| Formula | Space group | Case | Theory | Remark | Result |
|---|---|---|---|---|---|
| dissociation of adsorbed CH₃NH into adsorbed CH₃N and H on the Ni/Si-terminated NiSi(111) surface | - | - | harmonic transition-state theory on RPBE//rev-vdW-DF2 | - | log10 of the rate constant of the forward reaction in s⁻¹ at 200 °C 3.4; log10 of the rate constant of the forward reaction in s⁻¹ at 300 °C 4.9; log10 of the rate constant of the forward reaction in s⁻¹ at 400 °C 5.9; log10 of the reverse reaction rate per site in s⁻¹ at unit coverages and 300 °C 4.2 |
| fluorosilicate glass (SiOF) with 7% F (modelled as Si36F8O68) | - | reaction Si-O + HF → Si-F + H-O of one molecule with one Si-O bond, at one 1.63 Å bond picked for a low product, with the attacked Si bonded to 4 O, and the leaving O to 2 Si at an angle of 123° to the bond, at the transition state | r2SCAN+rVV10 | the glass is a bond-switching model | net Bader charge of the silicon atom under attack 3.27 e; partial charge (Bader) on the leaving O -1.56 e; AIM charge on the fluorine atom from the reactant molecule -0.79 e; Bader effective charge of the H atom that undergoes transfer 0.69 e |
| silicon oxycarbide (amorphous, 9 at% C, 0 at% H, model formula Si₄₂C₁₀O₆₄) | - | one NO molecule, static, min.-energy site, 1 cell, d(center–nearest atom) = 3.09 Å in pristine glass, min. contact d(N···O) = 2.90 Å | r2SCAN+rVV10 | the glass is a bond-switching model; the search can miss sites where the gas takes an electron or reacts | net Bader charge on the molecule -0.01 e; fraction of the free-molecule spin retained on the molecule 0.97; intramolecular bond length 1.163 Å; max. glass-atom displacement 0.02 Å; ΔE_strain of the amorphous host 0.00 eV |
| unpassivated a-Al₂O₃ slab without adsorbates | - | HfCl4 adsorbed, supercell area of 1.11 nm² | transition-state theory on ωB97M-V//r2SCAN+rVV10 | not checked against measurements; one patch of a glass that a learned potential made | Arrhenius desorption activation energy of the intact molecule at 250 °C 3.03 eV; log10(k_des/s⁻¹) for molecular desorption at 150 °C -18.4; log10(k_des/s⁻¹) for molecular desorption at 250 °C -11.5; log10(k_des/s⁻¹) for molecular desorption at 350 °C -6.8; log10(k_des/s⁻¹) for molecular desorption at 450 °C -3.5 |
| CH₃C(CH₂)OH(ads) on CoAl(110) with Al/Co termination | - | - | rev-vdW-DF2 | this method missed its lab check | E_ads (negative if bound) -1.57 eV; formation energy w.r.t. CH₄(g) + H₂O(g) + H₂(g) 1.77 eV |
| Ga₂O₃ (amorphous) | - | O atom (bonded to 3 Ga; 3.82 Å from the defect) at interstitial H (charge +1; as a hydroxyl; nearest metals Ga at 2.4 Å, Ga at 2.5 Å, Ga at 2.6 Å, Ga at 2.6 Å and Ga at 2.7 Å) | r²SCAN | such values missed their lab check; a learned potential made the glass | ¹⁷O quadrupole coupling C_Q (eQV_zz/h) 5.24 MHz; electric field gradient asymmetry parameter 0.03 |
| amorphous InGaZnO4 (cooled at 3 K/ps) | - | O atom (bonded to 2 Ga and 1 Zn; 3.47 Å from the defect) at an O vacancy (charge +2; the missing O was bonded to 1 Ga and 2 Zn; nearest metals Ga at 2.0 Å, Zn at 2.1 Å, Zn at 2.7 Å, Ga at 3.1 Å and Ga at 3.1 Å) | HSE06 on r2SCAN geometries | such values missed their lab check; a learned potential made the glass; the structure isn't a minimum in HSE06; includes a lasting rearrangement of the glass | ¹⁷O quadrupole coupling C_Q (eQV_zz/h) 4.99 MHz |
| gaseous triisopropoxyborane (B(OiPr)3) | - | O atom (bonded to B and C; one of 3 alike), isolated molecule | PBEsol ΔSCF on r2SCAN+rVV10 geometries | - | binding energy E_b of the oxygen 1s level with respect to the vacuum level on a scale anchored to one measured peak 537.75 eV; E_B(O 1s) − E_B(O 1s of O bonded to 2 H in gas-phase H₂O) -2.15 eV |
| IrF₂⁻ + H dissociation channel of isolated IrHF₂⁻ | - | - | ωB97M-V//ωB97X-D3(BJ) | not checked against measurements | energy of dissociation at 0 K 2.55 eV |
| HfSiO4 | I41/amd | H on O's site | HSE06 | - | nearest-neighbor H-Si distance (charge state +1) 1.53 Å; off-centre displacement of the H atom at charge +1 0.23 Å; nearest-neighbor H-Hf distance (charge state -1) 1.92 Å; off-centre displacement of the H atom at charge -1 1.10 Å |
| Mg-doped polar orthorhombic ZrO₂ (Pca2₁) with Mg on 3.12% of cation sites and charge-compensating vacancies on 1.56% of O sites | - | (111) film, 0% biaxial strain, Zr₃₁MgO₆₃ SQS cell, homogeneous polarization switching via Pbcm with O crossing the cation planes | PBEsol | not checked against measurements | ferroelectric switching barrier 131.5 meV per formula unit; relative energy of the reversed state (initial state = 0, dopants not redistributed) 0.0 meV per formula unit; c-axis spontaneous polarization, half the polarization change on switching 65.5 μC/cm² |
| tetragonal Nb₅Ge₃ | - | DFT-r2SCAN optimised crystal structure | LAK + Boltzmann transport with a constant mean free path | not checked against measurements | three-axis average of the transverse orbital MR at a field-mean free path product of 100 T nm 4.6 %; three-axis average of the transverse orbital MR at a field-mean free path product of 1000 T nm 72 %; orbital LMR at B × MFP = 100 T nm (mean of three axes) 1.8 %; orbital LMR at B × MFP = 1000 T nm (mean of three axes) 24 % |
| P21/c monoclinic ZrO₂ with 12.5% Y and 6.25% Ti cation-site substitution and 3.12% compensating O-site vacancies | - | fully relaxed, single Zr₂₆Y₄Ti₂O₆₂ SQS | r2SCAN+rVV10 | - | effective number of nearest neighbors of O 3.3; mean bond length around O 2.131 Å |
| non-crystalline In-Zn oxide of metal composition In:Zn = 1:3 | - | O atom (bonded to 4 Zn; 2.91 Å from the defect) at interstitial H (charge +1; as a hydroxyl; nearest metals Zn at 2.5 Å, Zn at 2.5 Å, Zn at 2.5 Å, Zn at 2.6 Å and Zn at 2.7 Å) | r²SCAN | not checked against measurements; a learned potential made the glass; without the cell's charged background, about 0.2 eV higher per unit of positive charge; with the core hole its sign may differ | initial-state O 1s binding energy relative to the average for oxygen in the defect-free film 0.12 eV; change in the atom's initial-state O 1s binding energy on introducing the defect -0.11 eV |
| V_O defect in amorphous In-Ga-Zn oxide, In/Ga/Zn = 3/1/2 | - | 168-atom supercell, sample 6 | HISS | a learned potential made the glass; not checked against measurements; corrected for the glass's own relaxation | E_CBM − ε(+2/0), each charge state in its own ground-state site -0.16 eV |
| hydrogen interstitial defect in amorphous In-Ga-Zn oxide of metal composition In:Ga:Zn = 2:1:1 | - | 171-atom supercell, sample 4 | r²SCAN | a learned potential made the glass; not checked against measurements | ⟨E⟩ over all O sites minus E of the most stable configuration found, charge state +1 0.80 eV; SD of the energy over all O sites, q = +1 0.39 eV |